Computed values

| Crystal | Space group | System | Functional | Remark | Result |
|---|---|---|---|---|---|
| Hf4Se(100) surface | I-42d, #122 | thickness t = 4.1 Å | DFT (r2SCAN) | - | mean distance to the nearest neighbour 2.688 Å; distance between the film's outermost nuclei 2.916 Å; shortest distance between two atoms 2.659 Å |
| CsHgFCl2 | P21/m, #11 | - | DFT (LDA) | - | mean electron mass 0.50 electron masses |
| iron tetraboride | P63/mmc, #194 | - | hybrid DFT (HSE06) | doubtful | largest spin moment on one atom 2.316 μB |
| ScPdIn5 | P4/mmm, #123 | tantalum-for-scandium substitution, 1/4 substitution | HSE12 | - | density of states within about 0.4 eV of the Fermi level 0.321 states/eV per atom |
| PtAg | - | thin film exposing the (10-11) face, approximately 9 Å in thickness, {20-21}-oriented in the parent hexagonal frame, copper in place of the outermost silver | DFT-PBEsol | - | density of states within about 0.2 eV of the Fermi level 0.815 states/eV per atom |
| copper monoxide | I4/m, #87 | aluminum-for-copper substitution, 1/16 substitution | LDA+U | - | density of states within about 0.4 eV of the Fermi level 0.519 states/eV per atom |
| ScCu2InO4 | C2/m | Ni substituting for Cu (site 2 of 3), 1 in 8 | r²SCAN+rVV10 | - | substitution energy 0.63 eV |
| HfMoN2 | P312, #149 | tungsten-for-molybdenum substitution (site 1 of 3), 1/9 substitution | optB88-vdW | - | density of states within about 0.4 eV of the Fermi level 0.334 states/eV per atom |
| Pd4AuZn5 | P4/mmm, #123 | neutral vacant zinc site (site 1 of 3), 40-atom host supercell, chemical potentials taken from the elemental phases | MACE-MPA-0 (machine-learned potential) | - | defect formation energy 1.46 eV |
| Pd6SnTe2(100) surface | I4mm, #107 | thickness t = 8.0 Å | DFT-PBEsol | - | work function 4.67 eV |
| Cd6S5O | R3, #146 | - | DFT (r2SCAN) | - | volume 23.7 Å³ per atom |
| ZrSn3O8 | Immm, #71 | - | hybrid DFT (HSE06) | - | computed band gap 3.62 eV |
| ordered Cd0.2Zn0.8Se0.8Te0.2(100) surface | I-4m2, #119 | thickness t = 4.1 Å | mBEEF | - | electron affinity 3.50 eV |
| Nb2VSi2 | P4/mbm | (100) surface, 13.0 Å film | HISS | doubtful: it includes the strain energy of another functional's geometry | surface energy 2.90 J/m² |
| AuCuGa2O4 | P-6m2, #187 | platinum-for-copper substitution, 1/4 substitution | BEEF-vdW | - | substitution energy 1.21 eV |
| Ag2NiGaF8 | Cmmm, #65 | - | DFT-PBEsol | - | lowest optical phonon at the zone centre (negative if imaginary) 30.37 cm⁻¹ |